Q: What does r²SCAN give for TaW (C2/m)?
A: The density of states within about 0.2 eV of the Fermi level is 0.647 states/eV per atom.

Q: What does GGA-PBE give for the (11$\bar{2}$0) ordered In$_{0.5}$Ga$_{0.5}$Te surface (R$\bar{3}$m) (film 6.4 angstroms in thickness)?
A: The density of states within about 0.2 eV of the Fermi level is 0.304 states/eV per atom.